compound  system  method  remark  ideal coercive field from the steepest point of the switching energy profile, forward [MV/cm]  intrinsic coercive field from the maximum slope of the switching path, backward [MV/cm]
HfO2 (polar orthorhombic Pca2₁) doped with Gd on 12.5% of the cation sublattice and charge-balanced by vacancies on 3.12% of O sites  (111)-oriented film at 0% epitaxial strain, biaxial, one Hf28Gd4O62 special quasirandom structure, uniform switching through the Pbcm phase, oxygen ions passing through the cation planes  r²SCAN+rVV10  this method missed its lab check; real films switch at far lower fields  22.4  30.0
Mg,Mo-codoped polar orthorhombic HfO2 (Pca2₁) with 6.25% Mg and 6.25% Mo on the cation sites  zero external stress, single Hf28Mg2Mo2O64 SQS cell, concerted ferroelectric switching via tetragonal geometry  DFT (PBEsol)  the same calculation in r2SCAN+rVV10 missed its lab check; the tetragonal structure is distorted; real films switch at far lower fields  12.8  13.7
polar orthorhombic (Pca21) HfO2 with N on 3.12% of the anion sites and compensating vacancies on 1.56% of the O sites  (111) film at 0% biaxial strain, Hf32O61N2 cell, uniform polarization reversal through the tetragonal structure  r2SCAN meta-GGA  the same calculation in r2SCAN+rVV10 missed its lab check; real films switch at far lower fields  17.0  14.2
cerium-doped ZrO2 in the polar Pca2_1 phase, Ce on 12.5% of cation sites  (111)-oriented film at 0% epitaxial strain, biaxial, one Zr28Ce4O64 special quasirandom structure, uniform switching through the Pbcm phase, oxygen ions passing through the cation planes  DFT-LDA  the same calculation in r2SCAN+rVV10 missed its lab check; real films switch at far lower fields  14.1  14.2
wurtzite GaN with Zn on 8.33% of the cation sites and Ti on 8.33% of the cation sites  (0001) film at 0% biaxial strain, one quasi-random Ga40Zn4Ti4N48 cell, uniform polarization reversal through the layered hexagonal structure  r2SCAN meta-GGA  the same calculation in r2SCAN+rVV10 missed its lab check; real films switch at far lower fields  37.2  36.6
Mg,Mo-codoped polar orthorhombic ZrO2 (Pca2₁) with 6.25% Mg and 6.25% Mo on the cation sites  zero stress, one Zr28Mg2Mo2O64 SQS supercell, coherent switching, oxygen moving across the cation planes, Pbcm pathway  r²SCAN+rVV10  this method missed its lab check; real films switch at far lower fields  12.9  11.9
polar orthorhombic (Pca21) HfO2 with Sn on 6.25% of the cation sites  (111) film at -2% biaxial strain, one quasi-random Hf30Sn2O64 cell, uniform polarization reversal through the tetragonal structure  r2SCAN meta-GGA  the same calculation in r2SCAN+rVV10 missed its lab check; real films switch at far lower fields  12.0  12.0
La,P-codoped polar orthorhombic Hf0.5Zr0.5O2 (Pca2₁) with 3.12% La and 3.12% P on the cation sites  all stresses relaxed to zero, one SQS model Hf15Zr15LaPO64, homogeneous (not domain-wall) switching with polar and spacer layers swapped  DFT-LDA  the same calculation in r2SCAN+rVV10 missed its lab check; real films switch at far lower fields  11.5  6.5
Hf0.5Zr0.5O2 (polar orthorhombic Pca2₁) doped with Sr on 3.12% of the cation sublattice and charge-balanced by vacancies on 1.56% of O sites  (111) film, +1% biaxial strain, Zr16Hf15SrO63 SQS cell, homogeneous polarization switching via the tetragonal phase  r²SCAN+rVV10  this method missed its lab check; real films switch at far lower fields  10.2  7.2
wurtzite-structure AlN containing 8.33 at.% lithium and 16.7 at.% hafnium relative to total cations  σ = 0, Al36Hf8Li4N48 SQS (one configuration), homogeneous P reversal, wurtzite → h-BN-like → inverted wurtzite  r²SCAN+rVV10  this method missed its lab check; real films switch at far lower fields  13.9  15.4
N-doped Pca2₁ Hf0.5Zr0.5O2 with N substituting on 3.12% of the anion sublattice and compensating O vacancies on 1.56% of O sites  (001)-oriented film at 0% epitaxial strain, biaxial, one Hf16Zr16O61N2 special quasirandom structure, uniform switching through the Pbcm phase, oxygen ions passing through the cation planes  r²SCAN+rVV10  this method missed its lab check; real films switch at far lower fields  17.7  16.8
ZrO2 (polar orthorhombic Pca2₁) doped with Ga on 6.25% of the cation sublattice and charge-balanced by vacancies on 1.56% of O sites  (001)-oriented film at +1% epitaxial strain, biaxial, one Zr30Ga2O63 special quasirandom structure, uniform switching through the Pbcm phase, oxygen ions passing through the cation planes  DFT (PBEsol)  the same calculation in r2SCAN+rVV10 missed its lab check; real films switch at far lower fields  15.6  13.6